The (100) facet of Lu4S5O (space group C2) (slab thickness = 19.6 Å) was studied in PET-MAD-S 1.6 (machine-learned potential), where its surface energy equals 0.74 J/m².